a-Si3N4 with 4.3 NH2/nm² and 4.3 NH/nm², surface N atom (bonded to 2 H and Si, and to Si of the adsorbate; 0.9 Å below the adsorbate-free surface's top heavy atom) beside intact adsorbed SiH2Cl2, θ = 0.86 nm⁻² by r2SCAN+rVV10 (remark: one small patch, and a learned potential made the glass; the surface is metastable, as it has a lower form) -> bond length N-H 1.02 Å, bond length N-Si 1.81 Å, bond length N-Si (to the adsorbate) 2.06 Å